We ran rev-vdW-DF2 on Zr(CH3CH(CH2)CH3)Cl3 adsorbed on Al-terminated D023-ZrAl3(110) and found that its max. C-C bond length (adsorbate) is 1.55 angstrom and its maximum Zr–Cl bond distance in the adsorbate is 2.57 angstrom.